Computed values

HSE06 gives Si on the As site in K2GeAs2 in Ibam (remark: further charges may be stable) a (0/-) defect level above the top of the valence band of 0.99 eV and a (0/-) defect level below the bottom of the conduction band of 0.59 eV.

HSE06 predicts that an O vacancy defect in CsNO2 in P3121 has a (+/0) defect level above the top of the valence band of 1.69 eV and a (+/0) defect level below the bottom of the conduction band of 2.61 eV.

HSE06 gives N on the S site in CuMg2GaS4 in I-42m (remark: further charges may be stable) a (0/-) defect level above the top of the valence band of 0.79 eV and a (0/-) defect level below the bottom of the conduction band of 2.16 eV.

r2SCAN+rVV10 with HSE06 band edges predicts that a P vacancy defect in AsP5 in Cm (Wyckoff position 2a (0.04, 0, 0.49)) has a (0/-) defect level above the top of the valence band of 0.05 eV and a (0/-) defect level below the bottom of the conduction band of 0.72 eV.

HSE06 gives the Fe-Sn pair (Fe_Ga–Sn_Ga) in monoclinic Ga2O3 a (+/0) defect level above the top of the valence band of 3.36 eV and a (+/0) defect level below the bottom of the conduction band of 0.82 eV.

r2SCAN with HSE06 band edges predicts that Ni on the Ca site in orthorhombic Ca2Si (Wyck. 4c, x/a = 0.15, y/b = 0.25, z/c = 0.58) has a (0/-) defect level above the top of the valence band of 0.33 eV and a (0/-) defect level below the bottom of the conduction band of 0.38 eV.

DD-RSH-CAM gives a H interstitial defect in Mg2OSe in Pmmn a (+/-) defect level above the top of the valence band of 2.69 eV and a (+/-) defect level below the bottom of the conduction band of 1.59 eV.

DD-RSH-CAM predicts that N on Sn's site in Ba3Sn2 in P43212 has a (+/-) defect level above the top of the valence band of 0.52 eV and a (+/-) defect level below the bottom of the conduction band of 0.14 eV.

r2SCAN+rVV10 with HSE06 band edges gives an Ag vacancy defect in kesterite Ag2ZnSnTe4 (Wyckoff position 2a (0, 0, 0)) a (0/-) defect level above the top of the valence band of 0.04 eV and a (0/-) defect level below the bottom of the conduction band of 0.84 eV.

r2SCAN predicts that the N-Li pair (N_O–Li_i) in zincite (ZnO) (remark: N_O–Li_i(+4) may not be converged) has a (4+/+) defect level above the top of the valence band of -0.91 eV.

r2SCAN with HSE06 band edges gives Se on the P site in CoP2 in P21/c (reduced coordinates (0.34, 0.63, 0.13), position 4e) a (+/0) defect level above the top of the valence band of 0.75 eV and a (+/0) defect level below the bottom of the conduction band of 0.02 eV.

r2SCAN with HSE06 band edges predicts that S vacancy in La2Cu2O2TeS in P4mm (remark: further charges may be stable) has a (0/2-) defect level above the top of the valence band of 1.70 eV and a (0/2-) defect level below the bottom of the conduction band of 0.60 eV.

DD-RSH-CAM gives Si on the Al site in LaAlO3 in Cmcm (Wyckoff position 8g (0.13, 0.79, 0.25)) (remark: further charges may be stable) a (+/-) defect level above the top of the valence band of 7.09 eV and a (+/-) defect level below the bottom of the conduction band of 0.70 eV.

HSE06 predicts that N on Si's site in Si2ON2 in Cmc21 has a (+/0) defect level above the top of the valence band of 1.87 eV, a (+/0) defect level below the bottom of the conduction band of 4.72 eV, a (0/-) defect level above the top of the valence band of 3.30 eV, a (0/-) defect level below the bottom of the conduction band of 3.29 eV, a (-/2-) defect level above the top of the valence band of 3.88 eV and a (-/2-) defect level below the bottom of the conduction band of 2.71 eV.

DD-RSH-CAM gives interstitial V in Zn4V2O9 in P21 (remark: further charges may be stable) a (2+/+) defect level above the top of the valence band of 2.14 eV and a (2+/+) defect level below the bottom of the conduction band of 3.51 eV.

HSE06 gives an In vacancy defect in Ra2In2O5 in Ima2 (site 4b, x/a = 0.25, y/b = 0.56, z/c = 0.02) a (-/3-) defect level above the top of the valence band of 1.54 eV and a (-/3-) defect level below the bottom of the conduction band of 0.35 eV.

r2SCAN gives Mg on Hf's site next to Nb on Hf's site in monoclinic HfO2 in P21/c a (-/2-) defect level above the top of the valence band of 3.65 eV and a (2-/3-) defect level above the top of the valence band of 4.24 eV.

DD-RSH-CAM gives Cl on the O site in Rh2O3 in Pbcn (8d: 0.15, 0.11, 0.39) a (+/0) defect level above the top of the valence band of 2.13 eV and a (+/0) defect level below the bottom of the conduction band of 0.42 eV.

r2SCAN predicts that the vacancy-Li pair (Vac_Si–Li_i) in α-quartz SiO2 in P3221 (remark: the host may rearrange around v_Si–Li_i(+1); the host may rearrange around v_Si–Li_i(0)) has a (+/0) defect level above the top of the valence band of 0.88 eV.

r2SCAN with HSE06 band edges predicts that Li on the Sr site in Sr3Ga4O9 in P-1 (lattice site 2i, frac. coords [0.06, 0.05, 0.19]) has a (0/-) defect level above the top of the valence band of 1.74 eV and a (0/-) defect level below the bottom of the conduction band of 2.90 eV.

PBE0 predicts that the Mg-N pair (Mg_Al–N_O) in sapphire (Al2O3) (remark: Mg_Al–N_O(-2) is lower with its parts further apart) has a (-/2-) defect level above the top of the valence band of 4.36 eV.

r2SCAN+rVV10 with HSE06 band edges gives Br on the S site in Cs2Ba3Cu2Sb2S10 in C2/m (8j site at (0.17, 0.26, 0.23)) (remark: further charges may be stable) a (+/-) defect level above the top of the valence band of 0.94 eV and a (+/-) defect level below the bottom of the conduction band of 1.47 eV.

HSE06 predicts that Si on the Ga site in AgCuGa2Te2Se2 in C2 (Wyckoff position 2a (0, 0.51, 0)) has a (+/0) defect level above the top of the valence band of 1.19 eV and a (+/0) defect level below the bottom of the conduction band of 0.00 eV.

r2SCAN with HSE06 band edges gives Mo on the Ta site in gamma-Ba4Ta2O9 in P63/m a (+/0) defect level above the top of the valence band of 3.48 eV, a (+/0) defect level below the bottom of the conduction band of 2.10 eV, a (0/-) defect level above the top of the valence band of 4.32 eV, a (0/-) defect level below the bottom of the conduction band of 1.27 eV, a (-/2-) defect level above the top of the valence band of 4.75 eV and a (-/2-) defect level below the bottom of the conduction band of 0.84 eV.